DFT results

Q: What does HSE06 on r2SCAN geometries give for a Zn atom (bonded to 4 O; 2.96 Å from the defect) at an O vacancy holding one H (charge +1; as H on metal; the missing O was bonded to 3 Ga; nearest metals Ga at 1.6 Å, Ga at 2.1 Å, Ga at 2.7 Å, Ga at 2.8 Å and In at 3.3 Å) in amorphous InGaZnO4 generated with a cooling rate of 3 K/ps (remark: such values missed their lab check; a learned potential made the glass; includes a lasting rearrangement of the glass)?
A: The quadrupole coupling C_Q of ⁶⁷Zn is 13.9 MHz.

Task: estimate the r2SCAN meta-GGA result for a Zn atom (bonded to 4 O; 3.90 Å from the defect) at an O vacancy holding one H (charge -1; as H on metal; the missing O was bonded to 1 In, 1 Ga and 2 Zn; nearest metals In at 1.7 Å, In at 2.1 Å, Zn at 2.2 Å, Ga at 2.7 Å and Zn at 3.2 Å) in non-crystalline In–Ga–Zn oxide with [In]:[Ga]:[Zn] = 1:1:2 (remark: such values missed their lab check; a learned potential made the glass; metals trap two of the electrons, and in HSE06 such forms are almost never as stable as charge +1; includes a lasting rearrangement of the glass).
Answer: quadrupole coupling C_Q of ⁶⁷Zn 14.8 MHz and field-gradient asymmetry η 0.82

Q: What does HSE06 on r2SCAN geometries give for a Zn atom (bonded to 4 O; 3.89 Å from the defect) at an O vacancy holding one H (charge -1; as H on metal; the missing O was bonded to 4 Zn; nearest metals Zn at 1.1 Å, Zn at 1.6 Å, Zn at 2.2 Å, Zn at 3.2 Å and Zn at 3.3 Å) in non-crystalline In–Ga–Zn oxide with [In]:[Ga]:[Zn] = 1:1:4 (remark: such values missed their lab check; a learned potential made the glass; metals trap two of the electrons, and in HSE06 such forms are almost never as stable as charge +1; includes a lasting rearrangement of the glass)?
A: The quadrupole coupling C_Q of ⁶⁷Zn is 35.1 MHz.

Q: What does r2SCAN with semicore states give for a Zn atom (bonded to 5 O at 1.95 to 2.13 Å) in non-crystalline In–Ga–Zn oxide with [In]:[Ga]:[Zn] = 5:1:6 (quenched, defect-free, sample ID 1) (remark: such values missed their lab check; a learned potential made the glass)?
A: The quadrupole coupling C_Q of ⁶⁷Zn is 14.3 MHz.

Q: What does HSE06 on r2SCAN geometries give for a Zn atom (bonded to 4 O; 3.16 Å from the defect) at an O vacancy holding one H (charge +1; as H on metal; the missing O was bonded to 1 In and 3 Zn; nearest metals Zn at 1.9 Å, In at 2.1 Å, Zn at 2.3 Å, Zn at 2.8 Å and Zn at 3.2 Å) in a-InZnO (In:Zn = 1:3) (remark: such values missed their lab check; a learned potential made the glass; the sign means little, as η is near 1)?
A: The quadrupole coupling C_Q of ⁶⁷Zn is 22.5 MHz.

Task: estimate the LAK on r2SCAN geometries result for a Zn atom (bonded to 5 O at 1.95 to 2.12 Å) in non-crystalline In–Ga–Zn oxide with [In]:[Ga]:[Zn] = 3:1:2 (quenched, defect-free, sample ID 4) (remark: such values missed their lab check; a learned potential made the glass).
Answer: quadrupole coupling C_Q of ⁶⁷Zn -19.4 MHz

Task: estimate the r2SCAN meta-GGA result for a Zn atom (bonded to 4 O; 3.67 Å from the defect) at an O vacancy holding one H (charge +1; as H on metal; the missing O was bonded to 2 Ga and 1 Zn; nearest metals Ga at 1.7 Å, Zn at 1.8 Å, Ga at 3.0 Å, Zn at 3.5 Å and Zn at 3.5 Å) in a-GaZnO (Ga:Zn = 1:5) (remark: such values missed their lab check; a learned potential made the glass; includes a lasting rearrangement of the glass).
Answer: quadrupole coupling C_Q of ⁶⁷Zn 32.7 MHz and field-gradient asymmetry η 0.14

Task: estimate the LAK on r2SCAN geometries result for a Zn atom (bonded to 4 O; 2.44 Å from the defect) at interstitial H (charge +1; as a hydroxyl; nearest metals Zn at 2.3 Å, Zn at 2.4 Å, Zn at 2.4 Å, In at 2.5 Å and Ga at 3.0 Å) in non-crystalline In–Ga–Zn oxide with [In]:[Ga]:[Zn] = 4:2:3 (remark: such values missed their lab check; a learned potential made the glass).
Answer: quadrupole coupling C_Q of ⁶⁷Zn -17.2 MHz